According to HSE06 on r2SCAN+rVV10 geometries, an α-In2Se3-type monolayer of Al2S2Se (S-Al-S-Al-Se from the bottom) (polarization-flipped form with the fourfold metal on top, at the lattice of the polar form with the fourfold metal at the bottom) (remark: not checked against measurements) has an energy relative to the polar form of 58.20 meV per 5-atom cell and an electrostatic potential step (vacuum above minus below) of 2.301 V.

According to DFT (r2SCAN), single-layer GaInS2Se with the α-In2Se3 structure, layer sequence S–Ga–Se–In–S from the bottom (relative to the polar form with its fourfold metal at the bottom, polarity-reversed form, own relaxed lattice) (remark: not checked against measurements) has an energy relative to the polar form of 418.52 meV per 5-atom cell.

According to HSE06 on r2SCAN+rVV10 geometries, single-layer AlGaS2Se with the α-In2Se3 structure, layer sequence S–Al–Se–Ga–S from the bottom (energy zero: polar form, fourfold metal down, structure: AbCaB, sixfold metals, middle anion centred, lattice of the polar form) (remark: not checked against measurements) has an energy relative to the polar form of 57.93 meV per 5-atom cell.